DFT results

[PBEsol] Na₂SnGeCl₆ (R3, No. 146): electron effective mass m* = 0.83 mₑ
[r²SCAN+D3(BJ)-ATM] La₃O₄At (P4/mmm, No. 123): electron effective mass m* = 1.54 mₑ